Simulation summary

the elementary step SiI₃CH₃* → SiI₂CH₃* + I* over the silicon-terminated (021) facet of C49-phase TiSi₂ (axis convention a < c < b) was studied in rev-vdW-DF2, where its Si-I distance in the transition state (breaking bond) equals 2.75 Å, its magnitude of the transition state's imaginary frequency (rigid slab) equals 43 cm-1, its net Bader charge on the adsorbate in the transition state equals -0.26 e and its zero-point correction to the forward barrier equals -0.01 eV.
the decomposition of adsorbed SiI₃N(CH₃)₂ to adsorbed SiI₂N(CH₃)₂ and adsorbed I on silicon-terminated TiSi(210) (indexed with b < c < a) was studied in rev-vdW-DF2, where its Si-I distance in the transition state (breaking bond) equals 2.69 Å, its magnitude of the transition state's imaginary frequency (rigid slab) equals 29 cm-1, its net Bader charge on the adsorbate in the transition state equals -0.33 e and its zero-point correction to the forward barrier equals -0.03 eV.
Within rev-vdW-DF2, the reaction SiH3I* → SiH3* + I* on Si-terminated ZrSi2(021) (axes c < a < b) is found to have a Si-I distance in the transition state (breaking bond) of 2.61 Å, a magnitude of the transition state's imaginary frequency (rigid slab) of 21 cm-1, a net Bader charge on the adsorbate in the transition state of -0.21 e and a zero-point correction to the forward barrier of -0.02 eV.
Within rev-vdW-DF2, the elementary step SiIN(CH₃)₂* + * → SiN(CH₃)₂* + I* on NbSi₂(101̄2) with Si termination is found to have a Si-I distance in the transition state (breaking bond) of 2.85 Å, a magnitude of the transition state's imaginary frequency (rigid slab) of 50 cm-1, a net Bader charge on the adsorbate in the transition state of -0.44 e and a zero-point correction to the forward barrier of -0.03 eV.
the reaction SiICH2CHCH2* → SiCH2CHCH2* + I* on Si-terminated CoSi2(111) was studied in rev-vdW-DF2, where its Si-I distance in the transition state (breaking bond) equals 3.26 Å, its magnitude of the transition state's imaginary frequency (rigid slab) equals 18 cm-1, its net Bader charge on the adsorbate in the transition state equals -0.28 e and its zero-point correction to the forward barrier equals 0.00 eV.
dissociation of adsorbed SiBrI into SiBr* and I* on Si-terminated t-WSi₂(112) (tetragonal) was studied in rev-vdW-DF2 (remark: the saddle is mainly another motion than the bond's breaking), where its Si-I distance in the transition state (breaking bond) equals 2.62 Å, its magnitude of the transition state's imaginary frequency (rigid slab) equals 18 cm-1, its net Bader charge on the adsorbate in the transition state equals -0.26 e and its zero-point correction to the forward barrier equals -0.01 eV.
Within rev-vdW-DF2, δ-Ni₂Si(100) (axes b < a < c), Ni-terminated: cyclo[CH(SiI₃)CHCHCHCH]* → cyclo[CH(SiI₂)CHCHCHCH]* + I* is found to have a Si-I distance in the transition state (breaking bond) of 2.79 Å, a magnitude of the transition state's imaginary frequency (rigid slab) of 24 cm-1, a net Bader charge on the adsorbate in the transition state of -0.39 e and a zero-point correction to the forward barrier of -0.01 eV.
I transfer to the surface, SiI₃OC(CH₃)(CHC(CH₃)(O))* → SiI₂OC(CH₃)(CHC(CH₃)(O))* + I*, on Si-terminated NiSi₂(111) was studied in rev-vdW-DF2, where its Si-I distance in the transition state (breaking bond) equals 2.86 Å, its magnitude of the transition state's imaginary frequency (rigid slab) equals 52 cm-1, its net Bader charge on the adsorbate in the transition state equals -1.65 e and its zero-point correction to the forward barrier equals -0.04 eV.
Within rev-vdW-DF2, the elementary step cyclo[CH(SiI₂)CHCHCHCH]* → cyclo[CH(SiI)CHCHCHCH]* + I* on the Ni/Si-terminated NiSi(111) surface is found to have a Si-I distance in the transition state (breaking bond) of 3.43 Å, a magnitude of the transition state's imaginary frequency (rigid slab) of 67 cm-1, a net Bader charge on the adsorbate in the transition state of -1.22 e and a zero-point correction to the forward barrier of -0.02 eV.
Within rev-vdW-DF2, the elementary step SiHI₂* + * → SiHI* + I* on Mo₃Si(110) with Si termination is found to have a Si-I distance in the transition state (breaking bond) of 3.30 Å, a magnitude of the transition state's imaginary frequency (rigid slab) of 99 cm-1, a net Bader charge on the adsorbate in the transition state of -0.41 e and a zero-point correction to the forward barrier of -0.02 eV.
the elementary step SiI₄* + * → SiI₃* + I* on TaSi₂(101̄2) with Si termination was studied in rev-vdW-DF2 (remark: it probably has a faster way to split), where its Si-I distance in the transition state (breaking bond) equals 2.62 Å, its magnitude of the transition state's imaginary frequency (rigid slab) equals 28 cm-1, its net Bader charge on the adsorbate in the transition state equals -0.25 e and its zero-point correction to the forward barrier equals -0.01 eV.
Within rev-vdW-DF2, the elementary step SiI* + H* → HI* + Si* on Mo₅Si₃(110) with Si termination is found to have a Si-I distance in the transition state (breaking bond) of 3.42 Å, a I-H distance in the transition state (forming bond) of 1.77 Å, a magnitude of the transition state's imaginary frequency (rigid slab) of 59 cm-1, a net Bader charge on the adsorbate in the transition state of -0.12 e and a zero-point correction to the forward barrier of -0.09 eV.